DFT results

SiO2/Si(110) stack, O atom (bonded to 3 Si at 1.77 to 1.81 Å; 1.8 Å from the defect's centre; 3.7 Å into the amorphous SiO2 from the interface) at a Si dangling bond (backed by three O) (charge +1; 4.0 Å into the amorphous SiO2 from the interface) in a stack
functional: HSE06
remark: one small model of the interface; atoms move off their sites
O IAO charge (ground state): -0.83 e